{"compound": "amorphous SiO2 bearing 4.1 OH groups per square nanometer", "system": "Xe atom (in FXe; bonded to F, and to O of the surface) of reacted XeF2 (split into FXe (on O) and F (on Si)), coverage 0.69 per nm²", "method": "r2SCAN ΔSCF on r2SCAN+rVV10 geometries", "remark": "not checked against measurements; one small patch, and a learned potential made the glass; the surface is metastable, as it has a lower form; other products may be lower", "Xe 3d5/2 BE shift, initial-state part (reference: Xe bonded to 2 F in gas-phase XeF2) [eV]": -0.08}
{"compound": "bare TiN(100)", "system": "Xe atom (bonded to Ti of the surface) of reacted XeF2 (split into Xe (on Ti) and 2 × F (on Ti)), coverage 0.86 per nm²", "method": "r2SCAN ΔSCF on r2SCAN+rVV10 geometries", "remark": "not checked against measurements; other products may be lower", "initial-state Xe 3d5/2 binding energy shift (vs. Xe bound to 2 F in gaseous XeF2, work function of the adsorbate-free surface added) [eV]": -3.78}